Computed values

At the r²SCAN level, a substitutional nitrogen impurity at the phosphorus site (N(P)) in Na2PSe3 in Cmce, #64 (1-in-4 replacement) shows a ΔE_sub of 3.42 eV.
At the r²SCAN level, Al substituting for Ga in LaPd2Ga in R-3m (1 in 8) shows a ΔE_sub of -0.16 eV.